r2SCAN meta-GGA gives diffusion of the interstitial B along the Σ5 (310)[001] symmetric tilt grain boundary in fluorite NiSi2 (remark: not checked against measurements; a path might leave an antisite behind; some host atoms leave their sites in the lowest form) a migration barrier in the easiest direction minus the bulk's of 1.74 eV and a migration barrier in the easiest direction minus the bulk's, plus the segregation energy of -1.63 eV.
DFT (PBEsol) predicts that diffusion of the pair of substitutional Cl and a vacancy on N sites along the Σ7 (21-30) twin boundary in WC-type TaN (remark: not checked against measurements; not relaxed in its magnetic state) has a migration barrier in the easiest direction minus the bulk's of -0.03 eV and a migration barrier in the easiest direction minus the bulk's, plus the segregation energy of -5.22 eV.